DFT results

Compound	Space group	Case	Functional	Result	lab value
Hf2CrN	P-3m1	-	LDA	calculated band gap 0.00 eV	-
RbLiSnCl6	P312	-	HISS	calculated smallest direct gap 5.138 eV	-
K4SeSO6	P3m1	-	r2SCAN	density 2.734 g/cm³; mean distance to the nearest neighbour 2.023 Å; lattice constant a 6.047 Å; lattice constant c 6.971 Å; mean distance from S to its 3 nearest neighbours 1.532 Å; mean distance from Se to its 3 nearest neighbours 1.691 Å	-
SrTiSi2O7	Cmcm	-	evGW0@r²SCAN	calculated smallest direct gap 7.689 eV	-
ZrTaFeAl3	R3m	-	r2SCAN	density of states within about 0.2 eV of the Fermi level 0.547 states/eV per atom; spin polarisation near the Fermi level -11.51 %; largest spin moment on one atom 2.536 μB	-
PdSb2	Pnnm	-	vdW-DF2	energy of formation -0.22 eV per atom	-
CsBe4As3	P4/mmm	-	PBEsol	lowest optical phonon at the zone centre (negative if imaginary) 57.75 cm⁻¹	-
FrK4Br5	Immm	+3.6% uniaxial strain along [010]	r²SCAN+D3(BJ)	calculated smallest direct gap 4.753 eV	-
BeAg2SnS4	I-4	-	PBEsol	volume 20.6 Å³ per atom	-
Rb2RuClBr5	I4mm	-	HSE06	energy of formation -1.22 eV per atom	-
CaI2	R-3m	-	rev-vdW-DF2	calculated band gap 3.32 eV	CaI2 (P-3m1): band gap 6.0 eV
ordered AlP0.75As0.25	Amm2	-	r2SCAN	hole mass (harmonic mean over directions) 0.355 m_e	-